DFT results

r²SCAN run on PdSi [No. 198] finished: London penetration depth without defects in r2SCAN, with any correction for spin-orbit coupling = 101 nm, coherence length without defects in r2SCAN, with any correction for spin-orbit coupling = 2670 nm, product of λ and the phonons' mean square energy in r2SCAN, with any correction for spin-orbit coupling = 90 meV², logarithmic mean energy of the phonons that couple in r2SCAN, with any correction for spin-orbit coupling = 9.5 meV
r²SCAN run on La3Pd4Zn4 [No. 71] finished: London penetration depth without defects in r2SCAN, with any correction for spin-orbit coupling = 66 nm, coherence length without defects in r2SCAN, with any correction for spin-orbit coupling = 658 nm, product of λ and the phonons' mean square energy = 58.7 meV², logarithmic mean energy of the phonons that couple in r2SCAN, with any correction for spin-orbit coupling = 8.3 meV
r²SCAN run on Ti2Mo2C3 [No. 12] finished: London penetration depth without defects in r2SCAN, with any correction for spin-orbit coupling = 57 nm, coherence length without defects in r2SCAN, with any correction for spin-orbit coupling = 2547 nm, product of λ and the phonons' mean square energy in r2SCAN, with any correction for spin-orbit coupling = 716 meV², logarithmic mean energy of the phonons that couple in r2SCAN, with any correction for spin-orbit coupling = 32.3 meV
r²SCAN run on ZrNi4P2 [No. 136] finished: London penetration depth without defects in r2SCAN, with any correction for spin-orbit coupling = 70 nm, coherence length without defects in r2SCAN, with any correction for spin-orbit coupling = 360 nm, product of λ and the phonons' mean square energy in r2SCAN, with any correction for spin-orbit coupling = 279 meV², logarithmic mean energy of the phonons that couple in r2SCAN, with any correction for spin-orbit coupling = 21.7 meV
r²SCAN run on Nb3Se2 [I4/mmm] finished: London penetration depth without defects in r2SCAN, with any correction for spin-orbit coupling = 57 nm, coherence length without defects in r2SCAN, with any correction for spin-orbit coupling = 1807 nm, product of λ and the phonons' mean square energy in r2SCAN, with any correction for spin-orbit coupling = 156 meV², logarithmic mean energy of the phonons that couple in r2SCAN, with any correction for spin-orbit coupling = 17.3 meV
r²SCAN run on SmPd2Al3 [No. 191] finished: London penetration depth without defects in r2SCAN, with any correction for spin-orbit coupling = 43 nm, coherence length without defects in r2SCAN, with any correction for spin-orbit coupling = 1629 nm, product of λ and the phonons' mean square energy = 169.3 meV², logarithmic mean energy of the phonons that couple in r2SCAN, with any correction for spin-orbit coupling = 16.0 meV
r²SCAN run on C40 NbSi2 [P6222] finished: London penetration depth without defects in r2SCAN, with any correction for spin-orbit coupling = 66 nm, coherence length without defects in r2SCAN, with any correction for spin-orbit coupling = 2064 nm, product of λ and the phonons' mean square energy in r2SCAN, with any correction for spin-orbit coupling = 366 meV², logarithmic mean energy of the phonons that couple in r2SCAN, with any correction for spin-orbit coupling = 28.5 meV
r²SCAN run on LiBa2In7 [No. 115] finished: London penetration depth without defects in r2SCAN, with any correction for spin-orbit coupling = 72 nm, coherence length without defects in r2SCAN, with any correction for spin-orbit coupling = 1126 nm, product of λ and the phonons' mean square energy in r2SCAN, with any correction for spin-orbit coupling = 64 meV², logarithmic mean energy of the phonons that couple in r2SCAN, with any correction for spin-orbit coupling = 7.5 meV
r²SCAN run on Ti4Al2CO [P-3m1] finished: London penetration depth without defects in r2SCAN, with any correction for spin-orbit coupling = 82 nm, coherence length without defects = 1551 nm, product of λ and the phonons' mean square energy in r2SCAN, with any correction for spin-orbit coupling = 414 meV², logarithmic mean energy of the phonons that couple in r2SCAN, with any correction for spin-orbit coupling = 27.6 meV
r²SCAN run on Zr3AlN [No. 63] finished: London penetration depth without defects in r2SCAN, with any correction for spin-orbit coupling = 62 nm, coherence length without defects in r2SCAN, with any correction for spin-orbit coupling = 1670 nm, product of λ and the phonons' mean square energy in r2SCAN, with any correction for spin-orbit coupling = 302 meV², logarithmic mean energy of the phonons that couple in r2SCAN, with any correction for spin-orbit coupling = 22.7 meV, thermodynamic critical field at 0 K = 2 mT
r²SCAN run on Sc5Se6 [No. 12] finished: London penetration depth without defects in r2SCAN, with any correction for spin-orbit coupling = 59 nm, coherence length without defects in r2SCAN, with any correction for spin-orbit coupling = 2075 nm, product of λ and the phonons' mean square energy in r2SCAN, with any correction for spin-orbit coupling = 168 meV², logarithmic mean energy of the phonons that couple = 18.8 meV
r²SCAN run on AuCu3-type YIn3 finished: London penetration depth without defects in r2SCAN, with any correction for spin-orbit coupling = 37 nm, coherence length without defects in r2SCAN, with any correction for spin-orbit coupling = 826 nm, product of λ and the phonons' mean square energy = 88.7 meV², logarithmic mean energy of the phonons that couple in r2SCAN, with any correction for spin-orbit coupling = 11.2 meV